Simulation summary

Y5RuAg4 [P4/mmm] | DFT-r2SCAN | lattice constant a 3.545 Å | lattice constant c 18.23 Å | density 7.082 g/cm³ | mean distance to the nearest neighbour 3.078 Å | shortest distance between two atoms 2.986 Å
Pb2Ti3O8(110) surface [C2/m], d_slab = 10.6 Å | DFT-HSE06 | ionization energy 6.20 eV
Y6SiS5 [C2/m], Bi substituting for Y (site 1 of 2), 1 in 18 | r²SCAN+D3(BJ)-ATM | substitution energy 4.09 eV
BaPt3As(110) surface [Cmcm], d_slab = 10.9 Å | r²SCAN+SOC (remark: doubtful: it includes the strain energy of another functional's geometry) | surface energy 0.77 J/m2
Cs2PdSeTe [Cm], As at the Te position, 1/7 substitution | r²SCAN+D3(BJ) (remark: doubtful: it includes the strain energy of another functional's geometry) | substitution energy 1.34 eV
TiV2MoN4 [P3m1], neutral vacancy on the Ti sublattice, 32-site supercell | DFT-HSE06 | density of states within about 0.4 eV of the Fermi level 0.291 states/eV per atom
BaHg2 [Imma], neutral Ba vacancy, 24-atom cell, Ba-rich | DFT-r2SCAN | defect formation energy 2.41 eV
Ta4WMo5 [P4/mmm] | DFT-PBEsol | density of states within about 0.4 eV of the Fermi level 0.595 states/eV per atom